Computed values

copper (Cu) in Fm-3m, decohesion at a (100) layer of rhodium atoms substituting for copper, 3.92 Rh per nm² or 1 per 4 primitive cells of the plane, neutral cell, cut between atomic planes 1.79 Å apart / r2SCAN+rVV10 on r2SCAN geometries (remark: the same calculation in r2SCAN missed its lab check) / E_seg per Rh atom (bulk → relaxed cleavage surface, negative values weaken cohesion) 0.38 eV / relative change in relaxed cleavage energy compared with the pristine crystal 5.9 %